At the DFT-HSE06 level, a C_Si-Sb_Si pair in Si (charge 0, spin 1/2, about C3v symmetry, nucleus: Sb with 3 Si at 2.57 to 2.58 Å and 1 C at 2.58 Å, part of the defect, 2.58 Å from the atom with the most spin) (remark: the isotropic part lacks core polarization) shows a principal ¹²¹Sb hyperfine value (smallest in size) of 2894 MHz, a principal ¹²¹Sb hyperfine value (middle in size) of 2894 MHz and a principal ¹²¹Sb hyperfine value (largest in size) of 3024 MHz.